Calculated properties

* ZnF2/Ir(111): rev-vdW-DF2 nearest surface Ir distance from adsorbate Zn 2.62 angstrom, nearest surface Ir distance from adsorbate F 2.06 angstrom, longest intra-adsorbate Zn-F bond length 2.12 angstrom